Calculated properties

Compound	System	Functional	Remark	²H quadrupole coupling constant C_Q [MHz]	Quadrupolar asymmetry parameter η$_{Q}$
low-density a-InGaZnO$_{4}$ model with ρ = 5.24 g·cm⁻³	H atom (of a hydroxyl; nearest O at 0.968 and 2.41 Å; its O has Ga at 1.96 Å (which has 5 O), Zn at 1.98 Å (4 O)) at interstitial H (charge -1; as a hydroxyl; nearest metals Ga at 2.4 Å, Zn at 2.5 Å, Ga at 3.1 Å, Ga at 3.6 Å and Zn at 3.6 Å)	LAK on r²SCAN geometries	such values missed their lab check, which had only other elements; a learned potential made the glass; it may ionize in a larger cell; metals trap two of the electrons, and in HSE06 such forms are almost never as stable as charge +1; includes a lasting rearrangement of the glass	0.292	0.06